Calculated properties

With HISS, we obtain for a Ga dangling bond (backed by three As) after Cl addition, near the HfO₂/GaAs(110) interface (0.9 Å into the GaAs from interface 2, the lower (110) face of GaAs against HfO2) (remark: one site in one model; the site was built around H, so may be tight; a lower structure may be missing; the passivant also bonds to other atoms; not checked against measurements) an E_pass (vs. Cl₂ molecules, EF at GaAs midgap, exothermic if negative) of -2.02 eV and a reaction energy for defect + HCl → passivated defect + 1/2 H₂ (negative if exothermic), Fermi level at midgap of GaAs of -1.00 eV. Calculations on a Si dangling bond (backed by three Si) with added Cl near the interface of SiO2 on Si0.75Ge0.25(001) strained to Si (0.8 Å into the Si0.75Ge0.25 from interface 2) with r2SCAN (remark: one site in one model; the site was built around H, so may be tight; a lower structure may be missing; not checked against measurements) yield an E_pass (vs. Cl₂ molecules, EF at Si₀.₇₅Ge₀.₂₅ midgap, exothermic if negative) of -2.15 eV and a reaction energy for defect + HCl → passivated defect + 1/2 H₂ (negative if exothermic), Fermi level at midgap of Si₀.₇₅Ge₀.₂₅ of -1.18 eV. With HISS, we obtain for a germanium dangling bond with three germanium neighbors after chlorine addition, close to the interface of HfO₂ with Ge(001) (0.4 Å into the Ge from interface 1, the upper (001) face of Ge against HfO2) (remark: one site in one model; the site was built around H, so may be tight; a lower structure may be missing; not checked against measurements) an energy change on passivation, with atoms exchanged with Cl₂ molecules and the Fermi level at the centre of the germanium band gap (negative if energy is released) of -0.63 eV and a reaction energy for passivation by HCl with release of 1/2 H₂ (EF at Ge mid-gap, negative = exothermic) of 0.39 eV. Calculations on a germanium dangling bond with three germanium neighbors after chlorine addition, close to the interface of SiO₂ with Ge(001) (1.0 Å into the Ge from interface 2) with HISS (remark: one site in one model; the site was built around H, so may be tight; a lower structure may be missing; not checked against measurements) yield an energy change on passivation, with atoms exchanged with Cl₂ molecules and the Fermi level at the centre of the germanium band gap (negative if energy is released) of -1.68 eV and a reaction energy for passivation by HCl with release of 1/2 H₂ (EF at Ge mid-gap, negative = exothermic) of -0.66 eV.